Calculated properties

With RPA@r2SCAN, we obtain for Nb2Co5Rh (I4/mmm, no. 139) a mixing energy relative to NbRh3 and NbCo3 in the Pm-3m structure of 22.41 meV per atom.